Simulation summary

a mean-field microkinetic model on RPBE//rev-vdW-DF2 (worse than guessing on published processes) predicts that thermal ALD of Ir on Ir(111) from Ir(Me-amd)(CO)2, then chd (doses: 10 Pa for 2 s then 100 Pa for 10 s, with 5 s purges, Me-amd: N,N'-dimethylacetamidinate, chd: 1,3-cyclohexadiene) (remark: this model missed its lab check; the model has no sink for the precursor's carbon, so any that stays limits growth; unlimited, CVD-like growth from an endless supply of gas, with solid C favoured; not yet steady) has a net per-cycle Ir growth at 200 °C of 0.22 atoms/nm².

a mean-field microkinetic model on RPBE//rev-vdW-DF2 (worse than guessing on published processes) predicts that thermal ALD of IrSi on Si-terminated IrSi(011) (axes b < a < c) from IrH(PF3)4, then Si2Cl6, then H2 (doses: 10 Pa for 2 s then 100 Pa for 10 s then 100 Pa for 10 s, with 5 s purges) (remark: this model missed its lab check; growth from the precursor alone may be false; some by-products' volatility is assumed; saturation is unsure, as dense layers rebuild the surface; no growth of IrSi; that may be false, as this functional puts deposition too far uphill) has a net per-cycle Ir growth at 100 °C of 0.00 atoms/nm², a net per-cycle Si growth at 100 °C of 0.00 atoms/nm², a net per-cycle Ir growth at 200 °C of 0.00 atoms/nm², a net per-cycle Si growth at 200 °C of 0.00 atoms/nm², a net per-cycle Ir growth at 300 °C of 0.00 atoms/nm² and a net per-cycle Si growth at 300 °C of 0.00 atoms/nm².